Hf2Ru (P-3m1)
functional: DFT-LDA
remark: doubtful: it includes the strain energy of another functional's geometry
formation energy per atom: -0.3 eV atom⁻¹

intermetallic BaRhIrSn2 (I-4m2, no. 119)
functional: SG4
formation energy per atom: -0.5 eV atom⁻¹

Cs2KIrBr6 (Fm-3m)
functional: r2SCAN meta-GGA
formation energy per atom: -1.5 eV atom⁻¹

TiNb5Al2C4 (P3m1)
functional: PET-OMAD-S (machine-learned potential)
formation energy per atom: -0.6 eV atom⁻¹

intermetallic Y2GaAg (Fm-3m, no. 225)
functional: HSE06 hybrid DFT
formation energy per atom: -0.6 eV atom⁻¹

Cd6S5Se (P3m1, no. 156)
functional: r2SCAN meta-GGA
formation energy per atom: -0.8 eV atom⁻¹

CdBe4S4Se (R3m, no. 160)
functional: vdW-DF3-opt2
remark: doubtful: it includes the strain energy of another functional's geometry
formation energy per atom: -1.0 eV atom⁻¹

cesium gallium hydride (CsGaH2) (Cmcm, no. 63)
functional: DFT-LDA
remark: doubtful: it includes the strain energy of another functional's geometry
formation energy per atom: -0.3 eV atom⁻¹

La2ZnCu (Amm2)
functional: PET-OMat-S (machine-learned potential)
formation energy per atom: -0.2 eV atom⁻¹

ZrTa2Si2 (P4/mbm)
functional: HSE06 hybrid DFT
formation energy per atom: -0.8 eV atom⁻¹

intermetallic ScPd5Al4 (P4/mmm, no. 123)
functional: r²SCAN+rVV10
formation energy per atom: -0.9 eV atom⁻¹

intermetallic CoPtCu10 (C2/m, no. 12)
functional: DFT (PBEsol)
formation energy per atom: 0.0 eV atom⁻¹

intermetallic BaZnAl3 (I-4m2, no. 119)
functional: optB86b-vdW
formation energy per atom: -0.3 eV atom⁻¹

Hf2AgNi (Amm2)
functional: DFT-LDA
formation energy per atom: -0.2 eV atom⁻¹

ZrPt2Ni (P4/mmm)
functional: DFT (PBEsol)
formation energy per atom: -0.9 eV atom⁻¹

In2Ga3N3Bi2 (R3m, no. 160)
functional: r²SCAN+SOC
formation energy per atom: -0.1 eV atom⁻¹